Calculated properties

- WMoN2 (P6_3/mmc, hexagonal), +2% uniaxial strain along [1-100]: DFT-PBEsol mean transverse strain -0.510 %
- ZrWMo4N6 (P3m1), +1.2% uniaxial strain along [1-100]: DFT-PBEsol mean transverse strain -0.287 %
- In2AlP3 (P3m1, trigonal), -1.6% uniaxial strain along [0001]: DFT-PBE mean transverse strain 0.359 %
- Tl2In2IClBr2 (P4mm, tetragonal), -2.4% uniaxial strain along [110]: DFT-PBE mean transverse strain 0.587 %
- GaAl3N4 (P3m1, trigonal), +1.6% uniaxial strain along [0001]: DFT-PBEsol mean transverse strain -0.303 %
- CaH12O6Br2 (P321, trigonal), +1% uniaxial strain along [0001]: DFT-PBEsol mean transverse strain -0.159 %
- Mn3Fe3Ge2 (P-6m2, hexagonal), -3% uniaxial strain along [0001]: DFT-PBEsol mean transverse strain 0.976 %
- Mg4CdZnO6 (P-3m1, trigonal), +2% uniaxial strain along [11-20]: DFT-PBEsol mean transverse strain -0.471 %
- wurtzite GaN (P63mc), -0.5% uniaxial strain along [0001]: DFT-PBEsol (remark: doubtful) mean transverse strain 0.099 %
- TiFeCoPt (P4mm, tetragonal), +2% uniaxial strain along [110]: DFT-PBE mean transverse strain -0.453 %
- Sc2AlN3 (P-3m1), +1% uniaxial strain along [1-100]: DFT-PBEsol mean transverse strain -0.206 %
- SnSiGe2 (R3m, rhombohedral), -2.4% uniaxial strain along [0001]: DFT-PBEsol mean transverse strain 0.477 %
- PbSnI6 (R3, rhombohedral), -1.6% uniaxial strain along [11-20]: r2SCAN+D3(BJ) mean transverse strain 0.494 %
- Sr2RuSnO6 (I4/m), -0.8% uniaxial strain along [001]: DFT-PBEsol mean transverse strain 0.258 %
- Cd2ZnN2 (I4/mmm, tetragonal), +0.75% uniaxial strain along [110]: DFT-PBEsol mean transverse strain -0.281 %
- Al3NPAs (P3m1, trigonal), +0.75% uniaxial strain along [0001]: DFT-PBE mean transverse strain -0.187 %